With HSE06, we obtain for niobium on the zirconium site complexed with interstitial oxygen (Nb_Zr–O_i) in monoclinic zirconium oxide (charge 0, spin 1/2, about C1 symmetry, nucleus: O with 1 O at 2.03 Å and 3 Zr at 2.10 to 2.21 Å, 2.03 Å from the atom with the most spin) (remark: this charge is never the stable one) a net p-electron spin within the atom's projector augmented-wave sphere of 0.350 electrons.